DFT results

## Pb₃LaO₄Cl in I4mm, No. 107
DD-r²SCANH with spin-orbit coupling results
energy by which the lowest direct gap exceeds the band gap with the DD-r2SCANH functional: 0.06 eV